Formula  Space group  Case  Method  Remark  Result
Y3Zn  P4/mmm  neutral O interstitial, 32-atom cell, Y-rich  vdW-DF2  doubtful: it includes the strain energy of another functional's geometry  defect formation energy -6.3 eV
monoclinic MgSnZn$_2$O$_4$  Cm  neutral Zn vacancy (V$_{Zn}$) (site 2 of 2), 32-atom cell, μ$_i$ = μ$_i$(pure element)  PET-OMat-S+D3(BJ) (machine-learned potential)  -  defect formation energy 1.0 eV
orthorhombic Nb$_2$MoAl  Ama2  -  PET-OMAD-S (machine-learned potential)  -  shear modulus (Hill average) 72.17 GPa; Young's modulus (Hill average) 188.9 GPa; highest zone-centre vibration of the computed cell 311.8 cm⁻¹; Poisson's ratio (Hill average) 0.309; longitudinal speed of sound in a polycrystal 5.751 km/s; transverse speed of sound in a polycrystal 3.025 km/s
tetragonal SrAl$_2$S$_4$  I422  -  PBEsol  -  shear modulus (Hill average) 25.00 GPa; Young's modulus (Hill average) 62.04 GPa; elastic constant C11 61.59 GPa; elastic constant C12 22.21 GPa; elastic constant C13 20.07 GPa; elastic constant C33 126.6 GPa
orthorhombic Hg$_3$Zn$_3$Se$_2$Te$_4$  Pmm2  neutral Zn-on-Hg antisite defect (Zn$_{Hg}$) (site 2 of 3), 24-atom cell, μ$_i$ = μ$_i$(pure element)  r2SCAN+D3(BJ)-ATM  -  defect formation energy -0.9 eV
monoclinic BaPt$_2$AsSb  P2$_1$/m  (010) face, 6.9 Å thick film  r²SCAN  doubtful: the cell's symmetry or starting geometry may have kept it from a lower structure  surface energy 0.8 J/m²
monoclinic WV$_3$Se$_8$  Cm  ultrathin sheet, 1 monolayer  HSEsol  -  net moment 0.2 μB per atom
K2NaCuF6  Fm-3m  Au substituting for Cu, 1 in 4  PBEsol  -  net spin moment of the cell 4 μB; largest spin moment on one atom 1.088 μB